Task: estimate the r2SCAN result for Co migration by the vacancy mechanism in NbSi2 (P6222) (on Si's site, paired with a vacancy of Si).
Answer: Bader charge of Co (in the lowest state) -0.11 e, magnetic moment of Co (in the lowest state) 1.48 μB, relaxation volume (in the lowest state) -2.2 Å³, shortest Co-Si distance (in the lowest state) 2.49 Å and shortest Co-Nb distance (in the lowest state) 2.53 Å

Task: estimate the r2SCAN on r2SCAN+rVV10 geometries result for a Co atom (bonded to 5 C and Co; one of 2 alike) of intact adsorbed dicobalt hexacarbonyl tert-butylacetylene on bare (-111) surface of monoclinic ZrO2 (at a coverage of 0.75/nm²) (remark: at best metastable, as a reacted form is lower).
Answer: Bader charge of Co (ground state) 0.60 e, Bader charge of Co (with the core hole, counting its charge) 0.41 e, adsorbate's gain of Bader electrons with the core hole (which overstates the charge transfer) 0.16 and range of the initial-state Co 2p3/2 shifts over the like atoms (highest less lowest) 0.20 eV

Task: estimate the r2SCAN result for cobalt interstitial in amorphous Zr2Al2O7 (+2 charge state, average over supercells) (remark: a learned potential made the glass).
Answer: Bader charge of Co (at the transition state of migration) 1.23 e, net spin moment (at the transition state of migration) 3 μB, distance from Co to its nearest atom (at the transition state of migration) 1.89 Å and strain energy of the glass (at the transition state of migration) 3.27 eV

Q: What does r2SCAN give for cobalt interstitial in amorphous Y2O3 (+1 charge state, average over supercells) (remark: a learned potential made the glass)?
A: The Bader charge of Co (at the start of migration) is 0.57 e, the net spin moment (at the start of migration) is 2 μB, the distance from Co to its nearest atom (at the start of migration) is 1.79 Å and the strain energy of the glass (at the start of migration) is 1.02 eV.

Task: estimate the r2SCAN on r2SCAN+rVV10 geometries result for a surface Co atom (bonded to 9 Co, and to O of the adsorbate; 0.1 Å above the adsorbate-free surface's top heavy atom; one of 3 alike) beside intact adsorbed OH on adsorbate-free Co (0001) facet (at a coverage of 1.19/nm²).
Answer: Bader charge of Co (ground state) 0.19 e, Bader charge of Co (with the core hole, counting its charge) 0.06 e, local spin moment of Co (ground state) 1.91 μB and local spin moment of Co (with the core hole) 0.59 μB

Task: estimate the r2SCAN result for cobalt interstitial in amorphous LaAlO3 (0 charge state, average over supercells) (remark: a learned potential made the glass).
Answer: Bader charge of Co (at the transition state of migration) 0.28 e, net spin moment (at the transition state of migration) 1 μB, distance from Co to its nearest atom (at the transition state of migration) 1.83 Å and strain energy of the glass (at the transition state of migration) 1.42 eV

Task: estimate the r2SCAN on r2SCAN+rVV10 geometries result for a surface Co atom (bonded to H and 7 Si, and to C of the adsorbate; 0.4 Å below the adsorbate-free surface's top heavy atom) beside intact adsorbed NiCp2 on clean CoSi2(111) surface with Si–Co–Si trilayer termination (at a coverage of 0.91/nm²) (remark: partly dissociated, with a bond stretched by over 18%).
Answer: Bader charge of Co (ground state) -0.78 e and Bader charge of Co (with the core hole, counting its charge) -0.54 e